## Bi3As [Pmm2, #25]
r2SCAN+rVV10 results
bulk resistivity times mean free path along the axis where the product is largest: 305 ×10⁻¹⁶ Ω m²